| formula | symmetry | case | theory | remark | result |
|---|---|---|---|---|---|
| AlF3(s) | R-3c | etch reaction AlF3(s) + CF3COOH(g) → AlF2(CF3COO)(g) + HF(g) | rev-vdW-DF2//r2SCAN+rVV10 | only r2SCAN+rVV10 has a lab check's verdict | overall reaction energy per atom removed 2.68 eV |
| Si-terminated HfSi(210) slab with SiCl2 adsorbed (bulk axes b < c < a) | - | - | detailed balance with unit sticking on rev-vdW-DF2 | this method missed its lab check on binding energies | log10 of the desorption rate constant in s⁻¹ (200 °C) -10.6; log10 of the desorption rate constant in s⁻¹ (300 °C) -5.8; log10 of the desorption rate constant in s⁻¹ (400 °C) -2.5 |
| gallium at the commensurate interface between Cu(111) and the Ta-terminated (0001) surface of trigonal Ta2N | - | substituting on the most compressed Cu site, one solute atom per 0.72 nm², matched at 13:9 surface cells, rotated by 13.9°, Ta2N strained by -1.2% and -1.2% | DFT (r2SCAN) | not checked against measurements; an idealized interface, with no sites tried inside the Ta2N | segregation energy from a substitutional site in bulk Cu (negative if bound) 0.01 eV |
| orthorhombic TiSi2 | Cmcm | freestanding (010) thin film (t = 4.28 nm), 31 atomic layers, both faces Si-terminated and cut 1.99 Å above the next Ti layer | DFT (r2SCAN) | - | relaxed interlayer spacing (layers 1 and 2 from the top) 2.106 Å; relaxed interlayer spacing (layers 2 and 3 from the top) 0.451 Å; relaxed interlayer spacing (layers 3 and 4 from the top) 1.639 Å |
| adsorbate-free Ru(0001) | - | band of the Zn-C stretch of CH2 bonded to C and Zn (one mode per cell) at the reacting site before the step ZnEt* → Zn* + Et* (earlier: ZnEt2 dissociates at its bond to Et), 1.0 nm² cell | rev-vdW-DF2 | such values missed their lab check in r2SCAN+rVV10 | harmonic wavenumber 494 cm-1 |
| single-layer NbOI2-type NbOFCl with F up and Cl down | - | relaxed from a polar start | PBEsol with spin-orbit coupling | not checked against measurements; another form is lower than the polar one | valence band maximum relative to the vacuum above (at 0.85 of the way from X to S) -6.340 eV; conduction band minimum relative to the vacuum above (at Y) -5.934 eV |
| Ir(111) surface step CH3CH2OH(a) → CH3CH2O(a) + H(a) (1.9 MeCp/nm² preadsorbed) | - | 1.61 nm² cell | rev-vdW-DF2 | this method missed its lab check on clean surfaces' barriers | activation barrier from the adsorbed reactant 0.62 eV; reverse activation barrier from the separately adsorbed products 0.51 eV |
| amorphous gallium zinc oxide with an atomic Ga:Zn ratio of 1:2 | - | Ga atom (bonded to 4 O; 3.14 Å from the defect) at an O vacancy (charge +2; the missing O was bonded to 4 Zn; nearest metals Zn at 2.2 Å, Zn at 2.6 Å, Zn at 2.8 Å, Ga at 3.1 Å and Zn at 3.3 Å) | DFT (r2SCAN) | such values missed their lab check; a learned potential made the glass; includes a lasting rearrangement of the glass | quadrupole coupling C_Q of ⁷¹Ga 18.0 MHz; field-gradient asymmetry η 0.75 |
| single Si vacancy at the Si-terminated (10-11) surface of C40 NbSi2 | - | top atoms shifted to the lowest form found in the cut's own cell | DFT (PBEsol) | not checked against measurements; this form of the face wouldn't be stable in equilibrium | effective formation energy (against the bulk, stoichiometric crystal at 300 °C) 0.35 eV |
| loss of one H atom from adsorbed BH2 to the Pt(111) surface, leaving BH* and H* | - | - | r2SCAN+rVV10//rev-vdW-DF2 | the same calculation in rev-vdW-DF2 missed its lab check; no saddle was found on the path | energy of the proposed path's top above the adsorbed reactant 0.00 eV |
| MgO | - | substitutional vanadium impurity at the magnesium site, charge +1, spin 1, about D4h symmetry, nucleus: V with 6 O at 2.02 to 2.08 Å, part of the defect and with the most spin | r2SCAN on HSE06 geometries | - | net spin on the atom (in its Voronoi cell) 1.833 electrons |
| h-BN | P6_3/mmc | v_{N}–Be_{B} center, at the measured lattice, charge +1, spin 1/2, about Cs symmetry, nucleus: N with 3 B at 1.38 to 1.48 Å, 1.38 Å from the atom with the most spin, mean of 2 alike, the higher in isotropic coupling's size of 2 such | hybrid DFT (HSE06) | this charge is never the stable one | principal ¹⁴N hyperfine value (smallest in size) 4.37 MHz; principal ¹⁴N hyperfine value (middle in size) 5.31 MHz; principal ¹⁴N hyperfine value (largest in size) 11.5 MHz; core-polarization part of the isotropic ¹⁴N hyperfine coupling -1.27 MHz |
| nitrogen-vacancy–hydrogen complex near the interface of Al2O3-capped GaN(0001) | - | 1.5 Å into the GaN from interface 1, the Ga face, (0001), of GaN against Al2O3 | hybrid DFT (HSE06) | one site in one model; the defect moves or rebonds away from this site; includes a wider rearrangement of the stack; its depth differs with its charge; not checked against measurements | binding energy (positive if bound) relative to interstitial H 5.1 Å into the GaN (Fermi level at the CBM of GaN) 1.30 eV |
| rearranged form of amorphous Si3N4 with F and NH | - | one impact of a neutral 50 eV Ar atom, incident at 75° from the normal, on a line that passes 1.95 Å from F 0.4 Å below the top and 1.99 Å from H 0.7 Å above the top, slab at 0 K, at the moment of the greatest force on the projectile | r2SCAN+rVV10 on r2SCAN geometries | not checked against measurements; one trajectory, not a mean; a learned potential made the glass | potential energy (relative to the slab at rest and the projectile far away) 7.07 eV |
| Ru(EtCp)2 adsorbed on Al-terminated RuAl(100) precovered with 22.3 Ru per nm² | - | 1.61 nm² cell | r2SCAN+rVV10//rev-vdW-DF2 | the same calculation in rev-vdW-DF2 missed its lab check on clean surfaces; may include the slab's own magnetism; an adsorbate's ring lies on the surface, and has nearly left its metal; it may split as it lands; the search may have missed a lower arrangement of the layer | adsorption energy (negative if bound) -5.29 eV |
| tetragonal MgF2 | - | point defect Pt_{Mg} | hybrid DFT (HSE06) | this charge state isn't settled | distance from the Pt atom to its nearest neighbour, F (charge -1) 2.13 Å; displacement of the Pt atom from the lattice site (charge -1) 0.00 Å; distance from the Pt atom to its nearest neighbour, F (charge -2) 1.97 Å; displacement of the Pt atom from the lattice site (charge -2) 1.16 Å; distance from the Pt atom to its nearest neighbour, F (charge -4) 2.56 Å; displacement of the Pt atom from the lattice site (charge -4) 1.71 Å |